PBEsol predicts that In2GaAlO6 (#146) has a hole mass (harmonic mean over directions) of 1.679 m_e, a shear modulus (Hill average) of 86.71 GPa, a Young's modulus (Hill average) of 223.9 GPa, an elastic constant C11 of 348.1 GPa and an elastic constant C12 of 157.2 GPa.